DFT results

uncovered (111) face of palladium, N atom (in NH2; bonded to 2 H, and to 2 Pd of the surface; one of 2 alike) of the adsorbed product of the step N2H4 → NH2* + NH2* (N2H4 dissociates at its N-N bond), coverage = 0.95/nm2 by r2SCAN+rVV10 (remark: the product may have lower forms) → N–H bond length 1.02 Å, N–Pd bond length to the surface 2.05 Å, perpendicular height above the outermost heavy atom of the adsorbate-free substrate 1.6 Å